Simulation summary

- Si₂GeO₆ [C222]: LDA (remark: doubtful: it includes the strain energy of another functional's geometry) ΔE_mix vs. P6222 SiO₂ and P6222 GeO₂ 3.101 meV atom⁻¹
- MgRu₂Al₃, (110) slab, ~9 Å thick, indexed on the ordered crystal's axes: HSE06 calculated bandgap energy 0.00 eV
- V₂MnPd₈, (100) slab, slab thickness of about 13 Å, indexed in the ordered cell, Pd atoms nearest the surface replaced with Au: HSE12s (remark: doubtful) vacuum work function 3.96 eV
- hexagonal Ga2S3 [P61], Au substituting for Ga (site 1 of 2), 1 in 12: DD-RSH-CAM calculated largest energy gap near the Fermi level 2.903 eV, calculated energy of the lowest unoccupied state relative to the highest occupied state 2.903 eV [experiment: undoped Ga2S3 (Cc): band gap 2.8 eV]
- Sc₂Ag₂HfZrS₈ [C2/m]: HSE06 heat of formation -1.58 eV atom⁻¹
- HfTiSSe₃, neutral S-site vacancy (V_S) in a sheet, 36-atom supercell: HSE06 calculated largest energy gap near the Fermi level 0.966 eV, calculated energy of the lowest unoccupied state relative to the highest occupied state 0.150 eV
- ScZrZn₃ [Cmcm]: PBEsol bulk modulus B0 98 GPa
- hexagonal iron monogermanide(101̄1) [P6/mmm], 10.6 Å thick film: PBEsol magnetization M 0.70 μB per atom
- RbFeO6I [P312]: rMS-RPBEl magnetization M 0.22 μB per atom
- Nb₂W₂S₅Se₃ [P1]: PBEsol+DMFT maximum PM-phase persistent d-shell moment 0.227 μ_B, maximum instantaneous local moment of a d shell 1.693 μ_B
- InGa₄PAs₄(112̄0) [R3m], 4.0 Å thick film: HSE06 avg. NN distance rNN 2.392 Å, film thickness (nucleus to nucleus) 2.912 Å, minimum atomic pair distance r_min 2.289 Å
- LaYOs4 [F-43m]: PBEsol mean density of states in a window of roughly ±0.4 eV centred on EF 1.096 states/eV per atom
- bunsenite (nickelous oxide): PBEsol (remark: not the ground state) mean density of states in a window of roughly ±0.4 eV centred on EF 0.889 states/eV per atom, spin polarization near EF -20.05 %, largest local magnetic moment (spin contribution) 0.844 μ_B [experiment: ordered moment 2 μB (for Ni, bulk)]
- Se, (001) film, about 11 Å thick, with S for the outermost Se: rev-vdW-DF2 avg. NN distance rNN 2.344 Å, height difference Δz between the highest and lowest atoms 9.331 Å, nearest-neighbour distance from a substitution site to the rest of the slab 2.256 Å
- Ge₃Si₄ [R3̄m]: r²SCAN a 3.914 Å, cell length c 67.05 Å
- YInAlN₃ [P2₁], neutral Al-site vacancy (V_Al), 36-atom supercell: evGW0@r2SCAN calculated largest energy gap near the Fermi level 1.364 eV, calculated energy of the lowest unoccupied state relative to the highest occupied state 1.364 eV